Simulation summary

## CaZr4Pd5 [P4/mmm]
r²SCAN results
reflectance at 450 nm: 31 %
reflectance at 550 nm: 49 %
reflectance at 633 nm: 58 %
reflectance at 650 nm: 60 %

## SrLa5P6 [C2/m]
r²SCAN+rVV10 results
reflectance at 450 nm: 26 %
reflectance at 550 nm: 27 %
reflectance at 633 nm: 28 %
reflectance at 650 nm: 28 %

## RuRhSn4 [I4/mcm]
r²SCAN results
reflectance at 450 nm: 43 %
reflectance at 550 nm: 43 %
reflectance at 633 nm: 47 %
reflectance at 650 nm: 48 %

## Sc8As3PS3 [R-3m]
r²SCAN results
reflectance at 450 nm: 34 %
reflectance at 550 nm: 29 %
reflectance at 633 nm: 27 %
reflectance at 650 nm: 26 %